LiVPtZn (space group F4̄3m, cubic), keeping the LiNbPtZn lattice / PET-OMat-S (machine-learned potential) / longitudinal speed of sound in a polycrystal 3.889 km/s / transverse speed of sound in a polycrystal 2.147 km/s / elastic Debye temperature 289.5 K